Crystal; Symmetry; Functional; Remark; Result
MgNiRuGa; Pmmm; r2SCAN; -; volume 13 Å³ per atom
rhombohedral Sr2YMg9; R-3m, #166; r2SCAN; metallic, and in good metals electrons carry most of the heat; "bulk over shear modulus 1.85; longitudinal sound speed 4.92 km/s; transverse sound speed 2.76 km/s; mean sound speed 3.07 km/s; Debye temperature 301 K; minimum lattice thermal conductivity 0.63 W/(m K)"
tetragonal Y5Rh15B4; P4/mmm, #123; r2SCAN; -; "states at the Fermi level per eV per atom of its element (Y 4d) 0.21; states at the Fermi level per eV per atom of its element (Rh 4d) 0.97; states at the Fermi level per eV per atom of its element (B 2p) 0.098"
monoclinic FeHBr4; Cc, #9; r2SCAN+U+rVV10; -; volume 29 Å³ per atom